Computed values

[PBEsol] NbTiHfN₃ (space group Imm2), (010) facet, 8.7 Å thick film: mean density of states in a window of roughly ±0.2 eV centred on E_F = 0.437 states/eV per atom
[rev-vdW-DF2] TaWS4 (space group Cm), sheet, 2 layers: mean density of states in a window of roughly ±0.2 eV centred on E_F = 0.391 states/eV per atom
[PBEsol] NiPtFe₂ (space group Pmmm), (110) facet, 8.5 Å thick film: mean density of states in a window of roughly ±0.2 eV centred on E_F = 0.882 states/eV per atom, DOS spin polarization near E_F = -57.79 %, maximum spin magnetic moment on a single atom = 2.861 μB
[PBE+D3(BJ)] TiZrSe₃Te (space group Pm), isolated sheet, 1L nanosheet (remark: doubtful: differences from other cells or methods may come from unequal k-meshes, smearings or other settings): mean density of states in a window of roughly ±0.2 eV centred on E_F = 0.254 states/eV per atom
[revPBE] Mo: mean density of states in a window of roughly ±0.2 eV centred on E_F = 0.632 states/eV per atom, ⟨v_F⟩ = 7.834 10⁵ m/s
[LDA] AlB2-type ScB₂ (space group P6/mmm): mean density of states in a window of roughly ±0.2 eV centred on E_F = 0.309 states/eV per atom, ⟨v_F⟩ = 6.006 10⁵ m/s
[PBE] gamma''-NbNi₃ (space group I4/mmm), (100) facet, 3.6 Å thick film: mean density of states in a window of roughly ±0.2 eV centred on E_F = 1.544 states/eV per atom
[rev-vdW-DF2] ThSb, slab model of the (001) surface, about 13 Å thick, with arsenic in place of the outermost antimony: mean density of states in a window of roughly ±0.2 eV centred on E_F = 0.821 states/eV per atom
[PBE] Mo₂W₃Nb₂ (space group C2/m), (100) facet, 4.9 Å thick film: mean density of states in a window of roughly ±0.2 eV centred on E_F = 1.361 states/eV per atom
[r2SCAN+rVV10] MoWGeSi₃ (space group Amm2), (010) facet, 9.1 Å thick film: mean density of states in a window of roughly ±0.2 eV centred on E_F = 0.437 states/eV per atom
[r²SCAN] WGe2 (space group I4/mmm), (100) surface, 5.0 Å film: mean density of states in a window of roughly ±0.2 eV centred on E_F = 0.472 states/eV per atom
[PBEsol] Al₃Pt₂ (space group P-3m1), (10-10) facet, 7.3 Å thick film (remark: doubtful: the k-mesh, or the interpolation on it, may be too coarse): mean density of states in a window of roughly ±0.2 eV centred on E_F = 0.274 states/eV per atom